B3LYP predicts that Mg<sub>26</sub>SnSe<sub>27</sub> (Fm-3m) has a formation energy of -1.4 eV per atom.